DFT results

PBE0-D3(BJ)//ωB97X-D3(BJ) predicts that Mg(OH)⁺ formation from gas-phase MgBr(OH) (e⁻ + MgBr(OH) → Mg(OH)⁺ + Br + 2e⁻) (remark: not checked against measurements) has a thermochemical onset at 0 K of 11.62 eV. CCSD(T)//ωB97X-D3(BJ) predicts that the gas-phase ion-pair formation e⁻ + SO2H2 → S(O)H2⁺ + O⁻ + e⁻ (remark: not checked against measurements) has a thermochemical onset at 0 K of 13.02 eV. r2SCAN-D4//ωB97X-D3(BJ) predicts that the gas-phase dissociative electron attachment e⁻ + SiF2(NEtMe) → SiF(NEtMe)⁻ + F (remark: not checked against measurements) has a thermochemical onset at 0 K of 4.83 eV. B2GP-PLYP-D3(BJ)//ωB97X-D3(BJ) predicts that the gas-phase dissociative ionization e⁻ + MoO(OEt) → Mo(OEt) + O⁺ + 2 e⁻ (remark: not checked against measurements) has a thermochemical onset at 0 K of 20.61 eV. PBE0-D3(BJ)//ωB97X-D3(BJ) predicts that the gas-phase ion-pair formation e⁻ + Mo(iPrCp)2H2 → Mo(iPrCp)H2⁺ (rearranged) + iPrCp⁻ + e⁻ (remark: not checked against measurements) has a thermochemical onset at 0 K of 9.57 eV. PBE0-D3(BJ)//ωB97X-D3(BJ) predicts that dissociative electron attachment to gas-phase H2O2 yielding OH⁻ + OH (parent molecule: hydrogen peroxide) (remark: not checked against measurements) has a thermochemical onset at 0 K of 0.41 eV. PBE0-D3(BJ)//ωB97X-D3(BJ) predicts that the Cl⁻ + Sr channel in DEA to gaseous SrCl (remark: not checked against measurements) has a thermochemical onset at 0 K of 0.83 eV. B2GP-PLYP-D3(BJ)//ωB97X-D3(BJ) gives the gas-phase dissociative ionization e⁻ + CHF2I → CHF2 + I⁺ + 2 e⁻ (remark: this method's mean absolute error is over its lab check's limit) a thermochemical onset at 0 K of 12.40 eV. ωB97M-V//ωB97X-D3(BJ) predicts that the gas-phase dissociative electron attachment e⁻ + AsH(NMe2) → AsH⁻ + NMe2 (remark: not checked against measurements) has a thermochemical onset at 0 K of 1.30 eV. PBE0-D3(BJ)//ωB97X-D3(BJ) gives electron-impact dissociative attachment of AsOBr gas forming AsO and Br⁻ (remark: not checked against measurements) a thermochemical onset at 0 K of -0.33 eV. PBE0-D3(BJ)//ωB97X-D3(BJ) predicts that the H⁺ + Br + 2e⁻ channel in the electron ionization of gas-phase HBr (remark: not checked against measurements) has a thermochemical onset at 0 K of 17.25 eV. r2SCAN-D4//ωB97X-D3(BJ) gives the gas-phase dissociative ionization e⁻ + ZrCl2I → ZrClI⁺ + Cl + 2 e⁻ (remark: not checked against measurements) a thermochemical onset at 0 K of 12.32 eV. PBE0-D3(BJ)//ωB97X-D3(BJ) gives the gas-phase dissociative ionization e⁻ + ZrCp(NH2) → ZrCp⁺ + NH2 + 2 e⁻ (remark: not checked against measurements) a thermochemical onset at 0 K of 9.70 eV. PBE0-D3(BJ)//ωB97X-D3(BJ) predicts that the gas-phase dissociative electron attachment e⁻ + SeH(NHMe) → SeH⁻ + NHMe (remark: not checked against measurements) has a thermochemical onset at 0 K of 0.06 eV. PBE0-D3(BJ)//ωB97X-D3(BJ) gives the gas-phase dissociative electron attachment e⁻ + InMe(CF3) → InMe⁻ + CF3 (remark: not checked against measurements) a thermochemical onset at 0 K of 0.92 eV. ωB97M-V//ωB97X-D3(BJ) predicts that gas-phase negative ion formation via e⁻ + WFCl3 → WFCl2⁻ + Cl (remark: not checked against measurements; a ground state's spin is unsure) has a thermochemical onset at 0 K of 2.30 eV.